DFT results

1. RbTe6 (space group Cmmm): r²SCAN+rVV10 computed Eg 0.00 eV
2. ZrVW (space group P-4m2): GGA-PBE computed Eg 0.00 eV